Computed values

gaseous CF3CH2OH, name: 2,2,2-trifluoroethanol; B2GP-PLYP-D3(BJ)//ωB97X-D3(BJ); vertical IE: 11.86 eV; IE_ad: 11.01 eV
gaseous Zn(allyl), name: (allyl)zinc; ωB97M-V//ωB97X-D3(BJ) (remark: not checked against measurements); vertical IE: 7.06 eV; IE_ad: 7.01 eV; vertical first electron affinity: 1.04 eV; adiabatic electron affinity EA_ad: 1.18 eV; vertical detachment energy (VDE) of the anion: 1.27 eV
gaseous MoCp(CO)2, name: dicarbonyl(cyclopentadienyl)molybdenum; ωB97M-V//ωB97X-D3(BJ) (remark: spin-contaminated); vertical IE: 7.07 eV
gaseous GaMe3(PMe3), name: trimethyl(trimethylphosphine)gallium; r²SCAN-D4//ωB97X-D3(BJ) (remark: not checked against measurements); vertical IE: 8.12 eV; IE_ad: 7.24 eV
gaseous TiF(NMe2), name: (dimethylamido)fluorotitanium; PBE0-D3(BJ)//ωB97X-D3(BJ) (remark: not checked against measurements); vertical IE: 6.67 eV; IE_ad: 6.52 eV; vertical first electron affinity: 0.40 eV; adiabatic electron affinity EA_ad: 0.47 eV; vertical detachment energy (VDE) of the anion: 0.52 eV
gaseous GeO, name: germanium monoxide; PBE0-D3(BJ)//ωB97X-D3(BJ); vertical IE: 10.99 eV
gaseous TiCpF, name: (cyclopentadienyl)fluorotitanium; B2GP-PLYP-D3(BJ)//ωB97X-D3(BJ) (remark: not checked against measurements); vertical IE: 6.54 eV; IE_ad: 6.42 eV; vertical first electron affinity: 0.22 eV
gaseous AlH(nPr), name: hydrido(propyl)aluminium; r²SCAN-D4//ωB97X-D3(BJ) (remark: not checked against measurements); vertical IE: 7.24 eV; vertical first electron affinity: 0.45 eV; adiabatic electron affinity EA_ad: 0.86 eV; vertical detachment energy (VDE) of the anion: 1.11 eV
gaseous BMe(NH3), name: ammine(methyl)boron; r²SCAN-D4//ωB97X-D3(BJ) (remark: not checked against measurements); vertical IE: 6.00 eV; IE_ad: 5.54 eV
gaseous MoCp2F2, name: bis(cyclopentadienyl)difluoromolybdenum; ωB97M-V//ωB97X-D3(BJ) (remark: not checked against measurements); vertical IE: 6.71 eV; IE_ad: 6.38 eV; adiabatic electron affinity (anion optimises to a rearranged structure): 1.14 eV; VDE of the rearranged anion: 2.70 eV
gaseous InBr2, name: indium dibromide; B2GP-PLYP-D3(BJ)//ωB97X-D3(BJ) (remark: not checked against measurements); vertical IE: 8.68 eV; IE_ad: 7.81 eV; vertical first electron affinity: 2.72 eV; adiabatic electron affinity EA_ad: 3.32 eV; vertical detachment energy (VDE) of the anion: 3.68 eV
gaseous CdF, name: cadmium monofluoride; B2GP-PLYP-D3(BJ)//ωB97X-D3(BJ) (remark: not checked against measurements); vertical IE: 9.15 eV; IE_ad: 9.06 eV; vertical first electron affinity: 2.00 eV; adiabatic electron affinity EA_ad: 2.16 eV; vertical detachment energy (VDE) of the anion: 2.37 eV
gaseous HfBr(NMe2), name: bromo(dimethylamido)hafnium; B2GP-PLYP-D3(BJ)//ωB97X-D3(BJ) (remark: not checked against measurements; the spin-orbit correction may lower a closed shell slightly too much); vertical IE: 6.72 eV; IE_ad: 6.44 eV; vertical first electron affinity: 0.47 eV; adiabatic electron affinity EA_ad: 0.65 eV
gaseous SiHI2, name: diiodosilyl radical; r²SCAN-D4//ωB97X-D3(BJ) (remark: not checked against measurements); vertical IE: 8.18 eV; vertical first electron affinity: 1.69 eV; adiabatic electron affinity EA_ad: 2.59 eV; vertical detachment energy (VDE) of the anion: 3.05 eV
gaseous Fe(PF3), name: (trifluorophosphine)iron; PBE0-D3(BJ)//ωB97X-D3(BJ) (remark: not checked against measurements; a ground state's spin is unsure); vertical IE: 6.71 eV; IE_ad: 6.58 eV; vertical first electron affinity: 0.75 eV; adiabatic electron affinity EA_ad: 0.92 eV
gaseous Si(OH)3, name: trihydroxosilicon; PBE0-D3(BJ)//ωB97X-D3(BJ) (remark: not checked against measurements); vertical IE: 8.28 eV; IE_ad: 6.81 eV; vertical first electron affinity: 0.55 eV; adiabatic electron affinity EA_ad: 1.20 eV; vertical detachment energy (VDE) of the anion: 2.05 eV
gaseous [GaBr3]2, name: gallium tribromide dimer; PBE0-D3(BJ)//ωB97X-D3(BJ); vertical IE: 9.97 eV
gaseous VCl3(NHMe), name: trichloro(methylamido)vanadium; r²SCAN-D4//ωB97X-D3(BJ) (remark: not checked against measurements; the double hybrid and the other functionals disagree); vertical IE: 8.24 eV
gaseous Hf(NH2)2(NMe2)2, name: diamidobis(dimethylamido)hafnium; r²SCAN-D4//ωB97X-D3(BJ) (remark: not checked against measurements); vertical IE: 7.19 eV; IE_ad: 6.72 eV
gaseous BH(OEt), name: ethoxohydridoboron; r²SCAN-D4//ωB97X-D3(BJ) (remark: not checked against measurements); vertical IE: 7.98 eV; IE_ad: 6.33 eV; adiabatic electron affinity EA_ad: -0.05 eV; vertical detachment energy (VDE) of the anion: 0.21 eV
gaseous MgF2, name: magnesium difluoride; CCSD(T)//ωB97X-D3(BJ); vertical IE: 13.96 eV
gaseous RhCp(CO)2, name: dicarbonyl(cyclopentadienyl)rhodium; PBE0-D3(BJ)//ωB97X-D3(BJ) (remark: not checked against measurements); vertical IE: 7.61 eV; IE_ad: 7.38 eV; adiabatic electron affinity EA_ad: 0.56 eV; vertical detachment energy (VDE) of the anion: 1.38 eV
gaseous AlMe2(O2CH), name: (formato)dimethylaluminium; ωB97M-V//ωB97X-D3(BJ) (remark: not checked against measurements); vertical IE: 9.95 eV; IE_ad: 9.12 eV
gaseous InBr2I, name: dibromoiodoindium; ωB97M-V//ωB97X-D3(BJ) (remark: not checked against measurements); vertical IE: 9.99 eV; IE_ad: 9.70 eV; adiabatic electron affinity EA_ad: 2.44 eV
gaseous Cu(O2CH), name: (formato)copper; r²SCAN-D4//ωB97X-D3(BJ) (remark: not checked against measurements; the double hybrid and the other functionals disagree); vertical IE: 8.90 eV; IE_ad: 8.56 eV
gaseous SiH3(iPr), name: isopropylsilane; ωB97M-V//ωB97X-D3(BJ) (remark: not checked against measurements); vertical IE: 10.32 eV; IE_ad: 9.27 eV
gaseous CBr2I2, name: dibromodiiodomethane; CCSD(T)//ωB97X-D3(BJ); vertical IE: 9.25 eV
gaseous Fe(CO)3(PH3), name: tricarbonyl(phosphine)iron; PBE0-D3(BJ)//ωB97X-D3(BJ) (remark: not checked against measurements; a ground state's spin is unsure); vertical IE: 7.35 eV; IE_ad: 6.74 eV; vertical first electron affinity: 0.93 eV
gaseous V(vinyl)Cl3, name: trichloro(vinyl)vanadium; B2GP-PLYP-D3(BJ)//ωB97X-D3(BJ) (remark: not checked against measurements); vertical IE: 8.16 eV; adiabatic ionization energy (rearranged cation): 8.78 eV; vertical first electron affinity: 2.72 eV; adiabatic electron affinity EA_ad: 3.20 eV
gaseous SiPh(OMe)3, name: trimethoxy(phenyl)silane; PBE0-D3(BJ)//ωB97X-D3(BJ) (remark: not checked against measurements); vertical IE: 8.99 eV; IE_ad: 8.61 eV
gaseous MnBr(CO)5, name: bromopentacarbonylmanganese; B2GP-PLYP-D3(BJ)//ωB97X-D3(BJ) (remark: not checked against measurements; the double hybrid and the other functionals disagree); vertical IE: 9.53 eV
gaseous ZnEt2(thf), name: diethyl(tetrahydrofuran)zinc; ωB97M-V//ωB97X-D3(BJ) (remark: not checked against measurements); vertical IE: 8.07 eV; IE_ad: 7.18 eV